Computed values

- single Mo adatom at a type-A step edge (square microfacet) of Os(0001): transition-state theory on RPBE with r2SCAN+rVV10's prefactor (remark: the same calculation in r2SCAN+rVV10 missed its lab check on barriers; the prefactor is assumed, and may be tenfold off) rate per path of descending the step by exchange (25 °C) 4.9e-05 s⁻¹, rate per path of descending the step by exchange (100 °C) 0.12 s⁻¹, rate per path of descending the step by exchange (250 °C) 830 s⁻¹, rate per path of descending the step by exchange (400 °C) 110000 s⁻¹
- In/Al(111) (single adatom, B step, triangular microfacet): transition-state theory on PBEsol with r2SCAN+rVV10's prefactor (remark: the same calculation in r2SCAN+rVV10 missed its lab check on barriers; the prefactor is assumed, and may be tenfold off; only a scale, as the barrier is under 3 kT) rate per path of descending the step by exchange (400 °C) 1e+11 s⁻¹
- Cr/Pd(111) (single adatom, B step, triangular microfacet): transition-state theory on PBEsol (remark: the same calculation in r2SCAN+rVV10 missed its lab check on barriers; the adatom is metastable, as it's lower once it enters or rearranges the surface; the prefactor is assumed, and may be tenfold off; only a scale, as the barrier is under 3 kT) rate per path of descending the step by exchange (400 °C) 2.1e+11 s⁻¹
- Pt/Ir(111) (single adatom, B step, triangular microfacet): transition-state theory on r2SCAN+rVV10 (remark: this method missed its lab check on barriers; the program warned about an electronic state; the prefactor is assumed, and may be tenfold off) rate per path of descending the step by exchange (25 °C) 2.4e-05 s⁻¹, rate per path of descending the step by exchange (100 °C) 0.059 s⁻¹, rate per path of descending the step by exchange (250 °C) 420 s⁻¹, rate per path of descending the step by exchange (400 °C) 58000 s⁻¹
- a single Ni adatom at a close-packed step of Pt(100): transition-state theory on r2SCAN+rVV10 (remark: this method missed its lab check on barriers; the prefactor is assumed, and may be tenfold off) rate per path of descending the step by exchange (25 °C) 0.0053 s⁻¹, rate per path of descending the step by exchange (100 °C) 5.2 s⁻¹, rate per path of descending the step by exchange (250 °C) 13000 s⁻¹, rate per path of descending the step by exchange (400 °C) 1e+06 s⁻¹
- Al/Re(0001) (single adatom, B step, triangular microfacet): transition-state theory on PBEsol with r2SCAN+rVV10's prefactor (remark: the same calculation in r2SCAN+rVV10 missed its lab check on barriers; the prefactor is assumed, and may be tenfold off) rate per path of descending the step by exchange (25 °C) 0.00014 s⁻¹, rate per path of descending the step by exchange (100 °C) 0.28 s⁻¹, rate per path of descending the step by exchange (250 °C) 1600 s⁻¹, rate per path of descending the step by exchange (400 °C) 200000 s⁻¹
- Sn/Hf(0001) (single adatom, B step, triangular microfacet): transition-state theory on r2SCAN+rVV10 with PBEsol's prefactor (remark: this method missed its lab check on barriers; the program warned about an electronic state; the slab's magnetism may be an artefact; the prefactor is assumed, and may be tenfold off; only a scale, as the barrier is under 3 kT) rate per path of descending the step by exchange (250 °C) 9.4e+10 s⁻¹, rate per path of descending the step by exchange (400 °C) 1.8e+11 s⁻¹
- Pd adatom at a close-packed Au(100) step: transition-state theory on r2SCAN+rVV10 (remark: this method missed its lab check on barriers; the prefactor is assumed, and may be tenfold off) rate per path of descending the step by exchange (25 °C) 21000 s⁻¹, rate per path of descending the step by exchange (100 °C) 920000 s⁻¹, rate per path of descending the step by exchange (250 °C) 6.8e+07 s⁻¹, rate per path of descending the step by exchange (400 °C) 7.4e+08 s⁻¹
- a single Ru adatom at an A step (with a square microfacet), with Al in every third site of its edge, of Ru(0001): transition-state theory on PBEsol (remark: the same calculation in r2SCAN+rVV10 missed its lab check on barriers; a lower route may have been missed; the added element's arrangement is assumed; the prefactor is assumed, and may be tenfold off) rate per path of descending the step by exchange (25 °C) 4500 s⁻¹, rate per path of descending the step by exchange (100 °C) 270000 s⁻¹, rate per path of descending the step by exchange (250 °C) 2.9e+07 s⁻¹, rate per path of descending the step by exchange (400 °C) 3.9e+08 s⁻¹
- single Pt adatom at a type-A step edge (square microfacet) of Cu(111): transition-state theory on PBEsol with r2SCAN+rVV10's prefactor (remark: the same calculation in r2SCAN+rVV10 missed its lab check on barriers; the adatom is metastable, as it's lower once it enters or rearranges the surface; the prefactor is assumed, and may be tenfold off) rate per path of descending the step by exchange (25 °C) 1.1e+10 s⁻¹, rate per path of descending the step by exchange (100 °C) 2.9e+10 s⁻¹
- single Fe adatom at a type-A step edge (square microfacet) of Co(0001): transition-state theory on RPBE (remark: the same calculation in r2SCAN+rVV10 missed its lab check on barriers; the prefactor is assumed, and may be tenfold off) rate per path of descending the step by exchange (25 °C) 390000 s⁻¹, rate per path of descending the step by exchange (100 °C) 9e+06 s⁻¹, rate per path of descending the step by exchange (250 °C) 3.2e+08 s⁻¹, rate per path of descending the step by exchange (400 °C) 2.3e+09 s⁻¹
- a single In adatom at a B step (with a triangular microfacet) of Rh(111): transition-state theory on PBEsol (remark: the same calculation in r2SCAN+rVV10 missed its lab check on barriers; the prefactor is assumed, and may be tenfold off) rate per path of descending the step by exchange (25 °C) 1.2 s⁻¹, rate per path of descending the step by exchange (100 °C) 320 s⁻¹, rate per path of descending the step by exchange (250 °C) 180000 s⁻¹, rate per path of descending the step by exchange (400 °C) 6e+06 s⁻¹
- Sn adatom at a close-packed Ta(110) step: transition-state theory on r2SCAN+rVV10 with PBEsol's prefactor (remark: this method missed its lab check on barriers; the program warned about an electronic state; the slab's magnetism may be an artefact; the prefactor is assumed, and may be tenfold off) rate per path of descending the step by exchange (25 °C) 120 s⁻¹, rate per path of descending the step by exchange (100 °C) 13000 s⁻¹, rate per path of descending the step by exchange (250 °C) 2.5e+06 s⁻¹, rate per path of descending the step by exchange (400 °C) 4.8e+07 s⁻¹
- a single Zn adatom at a B step (with a triangular microfacet) of Ti(0001): transition-state theory on PBEsol (remark: the same calculation in r2SCAN+rVV10 missed its lab check on barriers; the prefactor is assumed, and may be tenfold off) rate per path of descending the step by exchange (25 °C) 2.3e+07 s⁻¹, rate per path of descending the step by exchange (100 °C) 2.4e+08 s⁻¹, rate per path of descending the step by exchange (250 °C) 3.4e+09 s⁻¹, rate per path of descending the step by exchange (400 °C) 1.5e+10 s⁻¹